{"formula": "trigonal SrMg₂P₂", "sg": "No. 164", "xc": "SevenNet-l3i5 (machine-learned potential)", "V/N [Å³/atom]": 23}
{"formula": "FrK2H3", "sg": "P-3m1", "xc": "PET-MAD-S 1.6 (machine-learned potential)", "V/N [Å³/atom]": 27}
{"formula": "AuSnBi", "sg": "R3", "xc": "DFT-PBEsol", "V/N [Å³/atom]": 26}
{"formula": "trigonal SrPtTeO₆", "sg": "No. 149", "xc": "DFT-HSE06", "V/N [Å³/atom]": 14}